Computed values

Q: What does r²SCAN+rVV10 with HSE06 band edges give for an InAs(110)/InGaAs2(112) [zincblende (110)] stack, lattice match 2 (remark: not checked against measurements)?
A: The valence-band edge of InAs above that of InGaAs2 is -0.05 eV and the conduction-band edge of InAs above that of InGaAs2 is -0.32 eV.

Q: What does r²SCAN+rVV10 give for La(001) in contact with Al-ended Ti2AlC(0001)?
A: The work of separation is 2.17 J/m^2, the adhesion work (no more than twice the surface energy of the metal) is 1.68 J/m^2, the equilibrium contact angle is 0 ° and the interfacial spacing d is 2.38 Å.

Q: What does r²SCAN with hybrid band edges give for the a-Si0.9P0.1O2.05/GaN interface (remark: a learned potential made the glass)?
A: The valence-band edge of GaN above that of Si0.9P0.1O2.05 is 2.554 eV.

Q: What does r²SCAN+rVV10 with HSE06 band edges give for an Al5C3N(0001)/hexagonal MoS2(0001) stack?
A: The valence-band edge of Al5C3N above that of MoS2 is 0.54 eV and the conduction-band edge of Al5C3N above that of MoS2 is 1.39 eV.

Q: What does DFT-r2SCAN give for PtSi(110)/Si(111), O interstitial at the interface (1.3 × 10¹⁴ atoms per square centimeter) (remark: another sort of site lies lower; a lone dopant may differ; an idealized interface; this method failed its lab check)?
A: The n-type Schottky barrier ΦBn is 0.33 eV and the ΦBp is 0.44 eV.

Q: What does r²SCAN+rVV10 with HSE06 band edges give for P4/nmm InBi(001) on R-3m NaTlO2(10-14) (remark: this method failed a lab check: a barrier's change between two metals on one substrate)?
A: The electron barrier height is 0.03 eV and the hole barrier height is 1.79 eV.

Q: What does DFT-r2SCAN give for NbCrN in contact with AlSb(001)?
A: The interface energy per unit area is 0.32 J/m^2.

Q: What does DFT-r2SCAN give for a Be3Ir electrode on a-HfO2 (remark: a learned potential made the glass; this method failed a lab check: effective work function on HfO₂)?
A: The Φm,eff is 3.625 eV.

Q: What does r²SCAN+rVV10 give for Ca2SnO4(111) with a cubic TaN(100) overlayer?
A: The smallest cross-interface atomic separation is 1.92 Å and the interface dipole (ID) is 0.87 eV.

Task: estimate the r²SCAN+rVV10 with HSE06 band edges result for a SrAg5(10-10)/TiO2(101) (I41/amd) stack (remark: this method failed a lab check: a barrier's change between two metals on one substrate).
Answer: electron barrier height 0.03 eV and hole barrier height 3.57 eV

Task: estimate the r²SCAN+rVV10 with HSE06 band edges result for Pnnm PtO2(100) on F-43m ZnSe(110).
Answer: valence-band edge of PtO2 above that of ZnSe -0.47 eV and conduction-band edge of PtO2 above that of ZnSe -0.70 eV

Task: estimate the r²SCAN+rVV10 result for Pm-3m ScAl3(111) on P-3m1 HfS2(0001) (remark: this method failed a lab check: work of separation).
Answer: work of separation 0.66 J/m^2

Q: What does r²SCAN+rVV10 with HSE06 band edges give for a Rb2PtS2(011)/hexagonal CdS(10-10) stack?
A: The valence-band edge of Rb2PtS2 above that of CdS is 1.81 eV and the conduction-band edge of Rb2PtS2 above that of CdS is 2.02 eV.

Q: What does DFT-HSE06 give for a CuBr(110)/Si(110) stack, lattice match 3 (remark: this method missed its lab check)?
A: The valence-band edge of CuBr above that of Si is -0.50 eV and the conduction-band edge of CuBr above that of Si is 0.55 eV.

Q: What does DFT-r2SCAN give for amorphous Hf0.8Al0.2O1.16N0.5 on GaN (remark: a learned potential made the glass)?
A: The volumetric mass density of the gate dielectric is 8.576 g cm⁻³ and the ion-clamped dielectric constant of the insulator is 4.804.

Task: estimate the r²SCAN+rVV10 result for CuGaSe2(110) with a CuInS2(110) overlayer.
Answer: work of separation 1.24 J/m^2, min. cross-interface atomic distance 2.26 Å and interfacial dipole step Δ_dip -0.03 eV

Task: estimate the r²SCAN+rVV10 result for 1L-HfSSe/1L-MoS2.
Answer: interlayer binding energy 15.77 meV/Å^2, vdW gap width 3.421 Å and interfacial dipole shift 0.002 eV

Task: estimate the r²SCAN+rVV10 with HSE06 band edges result for R-3m PdCoO2(0001) on Cmc21 Al4CO4(110) (remark: this method failed a lab check: a barrier's change between two metals on one substrate).
Answer: electron barrier height 3.42 eV and hole barrier height 1.79 eV

Q: What does r²SCAN+rVV10 with HSE06 band edges give for I-4 Cu2ZnGeTe4(001) on C2/m Ga2O3(100)?
A: The valence-band edge of Cu2ZnGeTe4 above that of Ga2O3 is 3.19 eV and the conduction-band edge of Cu2ZnGeTe4 above that of Ga2O3 is -0.59 eV.

Task: estimate the a dielectric-dependent hybrid with spin–orbit coupling result for the CaZrO3/LaAl0.25Sc0.75O3 heterojunction grown on BaTiO3(001) (remark: this method failed a lab check: barrier for electrons).
Answer: conduction-band edge of LaAl0.25Sc0.75O3 above that of CaZrO3 0.642 eV

Q: What does DFT-r2SCAN give for a crystalline HfWN2 electrode on a-ZrO2, with 7 interfacial O atoms per nm² (remark: a learned potential made the glass)?
A: The metal work function after separation from the dielectric is 5.428 eV.

Q: What does r²SCAN+rVV10 give for Pbca HfO2(010) on Im-3m W(100) (remark: this method missed its lab check)?
A: The out-of-plane static dielectric constant of the film is 22.7.

Q: What does DFT-HSE06 give for a MgSiAs2(001)/InGaAs2(001) [zincblende (100)] stack, lattice match 2 (remark: not checked against measurements)?
A: The valence-band edge of MgSiAs2 above that of InGaAs2 is -0.40 eV and the conduction-band edge of MgSiAs2 above that of InGaAs2 is 0.76 eV.

Q: What does r²SCAN+rVV10 with HSE06 band edges give for C2/m Nb2Se(001) on P63/mmc MoTe2(0001) (remark: this method failed a lab check: a barrier's change between two metals on one substrate)?
A: The electron barrier height is 0.20 eV and the hole barrier height is 1.01 eV.

Task: estimate the r²SCAN+rVV10 result for CuPd(110) on MoO2(010) (tugarinovite structure).
Answer: work of separation 1.01 J/m^2, adhesion work (no more than twice the surface energy of the metal) 1.01 J/m^2, equilibrium contact angle 119 ° and interfacial spacing d 1.82 Å

Task: estimate the r²SCAN+rVV10 with HSE06 band edges result for a PbS(111)/rhombohedral MoS2(0001) stack.
Answer: valence-band edge of PbS above that of MoS2 1.12 eV

Task: estimate the r²SCAN+rVV10 with HSE06 band edges result for monolayer WSSe (S side down) in contact with Pb(111) (remark: this method failed a lab check: a barrier's change between two contacts, against spectra).
Answer: electron barrier height 0.324 eV and hole barrier height 1.606 eV

Task: estimate the r²SCAN+rVV10 with HSE06 band edges result for a SiS2(010)/Cu2HgSiTe4(001) stack.
Answer: valence-band edge of SiS2 above that of Cu2HgSiTe4 -2.53 eV and conduction-band edge of SiS2 above that of Cu2HgSiTe4 0.65 eV

Task: estimate the r²SCAN+rVV10 result for Pnma Co2Si(101) on C2/m MgMoO4(110).
Answer: smallest cross-interface atomic separation 1.79 Å and interface dipole (ID) 0.71 eV

Task: estimate the r²SCAN+rVV10 result for KMnF3(110) with a BiInO3(010) overlayer.
Answer: work of separation 1.58 J/m^2, smallest cross-interface atomic separation 2.04 Å and interface dipole (ID) -0.29 eV

Task: estimate the r²SCAN+rVV10 result for C2/c MgGeO3(11-1) on R-3m YOF(0001).
Answer: work of separation 0.92 J/m^2, smallest cross-interface atomic separation 1.99 Å and interface dipole (ID) 0.20 eV

Task: estimate the r²SCAN+rVV10 result for P4/mmm NbRu(101) on P63/mmc MoTe2(0001) (remark: this method failed a lab check: work of separation).
Answer: work of separation 1.35 J/m^2